Computed values

* CrRh₃O₆ in P2₁/c: r²SCAN+U formation energy from the elements -1.33 eV atom⁻¹
* NiAuSn₂Bi₄ in Pmn2₁: r²SCAN+rVV10 calculated density 10.54 g/cm^3, energy relative to competing phases 158 meV/atom, cohesive energy 3.18 eV atom⁻¹, total DOS at the Fermi energy 0.42 per eV per atom
* SrTi₃Ag₅ in Pmma: r2SCAN formation energy from the elements -0.10 eV atom⁻¹
* Lu₂ZnO₄ in Cmc2₁: r2SCAN calculated band gap 3.99 eV
* Al₇O₂F₁₇ in C2: r2SCAN compression modulus 112 GPa
* FeCo4Ga3 in P4/mmm: r2SCAN calculated band gap 0.00 eV
* V4SiS8 in F-43m: r2SCAN (remark: the magnetic order is undecided) largest site-resolved magnetic moment 1.36 μ_B, magnetic polarization J 0.00 T
* GaNbSbO₅ in Pbam: r²SCAN+rVV10 formation energy from the elements -2.08 eV atom⁻¹
* Y₂Cr₂S₅ in P2₁/c: r²SCAN+rVV10 volume per atom 19.7 A^3/atom
* ScIn₅O₄ in P4/nmm: r2SCAN formation energy from the elements -1.64 eV atom⁻¹
* Cs2GeSi in P-42c: r2SCAN formation energy from the elements -0.24 eV atom⁻¹
* wurtzite AgBr, (213̄0) facet: r2SCAN (remark: perhaps lowered by a distortion) surface formation energy 0.08 J m⁻²
* NaZnBi in F4̄3m: vdW-DF-cx formation energy from the elements -0.17 eV atom⁻¹
* WMo₂B₂ in Cmmm: r2SCAN modulus of rigidity 192.2 GPa, E 482 GPa
* ZrWSe₄ in P1: r²SCAN+rVV10 calculated density 7.05 g/cm^3, energy relative to competing phases 109 meV/atom, cohesive energy 5.18 eV atom⁻¹
* CaAu₃BiF₂ in P2₁/m: a learned potential, harmonic, on a structure that the potential relaxed and DFT didn't MLIP-predicted lowest ω_opt(Γ) (< 0 if imaginary) 3 cm^-1, highest zone-centre mode wavenumber from an ML force field neglecting LO/TO splitting 460 cm^-1, lowest vibrational wavenumber among modes that double the unit cell (machine-learned force field, negative when imaginary) 1 cm^-1, frequency of the most unstable phonon mode with a machine-learned interatomic potential (negative, or 0 if all modes are stable) 0 cm^-1, highest phonon frequency from a machine-learned interatomic potential 467 cm^-1, average phonon frequency from a machine-learning interatomic potential 158 cm^-1